Within PBEsol, Nb₅P₆ (P6₃/mcm) is found to have a near-Fermi-level density of states (DOS, window half-width ≈ 0.4 eV) of 0.452 states/eV per atom.